DFT results

ordered Ga0.5Al0.5N (I-42d), +2.4% biaxial strain in the (100) plane, other dimensions held | MS-B86bl | strain energy E_s: 15.16 meV per atom | average in-plane stress (σ_xx + σ_yy)/2 (tensile > 0): 8.769 GPa
InAl2BN4 (P-42m), +3% biaxial strain in the (001) plane, other dimensions held | PBEsol+D3(BJ) | strain energy E_s: 26.07 meV per atom | average in-plane stress (σ_xx + σ_yy)/2 (tensile > 0): 12.77 GPa
Ga2AlP3 (P3m1), +2% biaxial strain in the (0001) plane | PBEsol+D3(BJ) | strain energy E_s: 9.504 meV per atom | average in-plane stress (σ_xx + σ_yy)/2 (tensile > 0): 3.746 GPa
silver indium ditelluride (I-42d), -2.4% biaxial strain in the (100) plane | r2SCAN+SOC | strain energy E_s: 5.147 meV per atom | average in-plane stress (σ_xx + σ_yy)/2 (tensile > 0): -1.022 GPa
K2Na2OSe (P4mm), -0.8% biaxial strain in the (100) plane | PBEsol | strain energy E_s: 0.572 meV per atom | average in-plane stress (σ_xx + σ_yy)/2 (tensile > 0): -0.522 GPa
In4NAs3 (R3m), -2.4% biaxial strain in the (0001) plane, other dimensions held | GFN1-xTB (tight binding) | strain energy E_s: 10.56 meV per atom | average in-plane stress (σ_xx + σ_yy)/2 (tensile > 0): -2.958 GPa
indium(II) telluride (R-3m), -1.6% biaxial strain in the (0001) plane | PET-OMAD-S+D3(BJ) (machine-learned potential) | strain energy E_s: 3.446 meV per atom | average in-plane stress (σ_xx + σ_yy)/2 (tensile > 0): -1.066 GPa
CaF2-type nickel disilicide, +2.25% biaxial strain in the (110) plane, other dimensions held | GFN1-xTB (tight binding) | strain energy E_s: 9.231 meV per atom | average in-plane stress (σ_xx + σ_yy)/2 (tensile > 0): 4.033 GPa